DFT results

At the HSE06 on r2SCAN geometries level, an In atom (bonded to 5 O; to 6 O without the defect; 2.50 Å from the defect) at an O vacancy (charge +2; the missing O was bonded to 2 In and 2 Zn; nearest metals Zn at 2.2 Å, In at 2.5 Å, Zn at 2.6 Å, In at 2.7 Å and Zn at 3.6 Å) in amorphous InGaZnO_x (In/Ga/Zn molar ratio 3/1/1) (remark: such values missed their lab check, which had only other elements; a learned potential made the glass) shows a nuclear quadrupole interaction constant C_Q(¹¹⁵In) of -314 MHz.
According to LAK on r2SCAN geometries, an In atom (bonded to 6 O at 2.06 to 2.29 Å) (the higher in coupling of 2 such) in amorphous InGaZnO_x (In/Ga/Zn molar ratio 10/1/1) (quenched structure 5, no defects) (remark: such values missed their lab check, which had only other elements; a learned potential made the glass) has a nuclear quadrupole interaction constant C_Q(¹¹⁵In) of 179 MHz.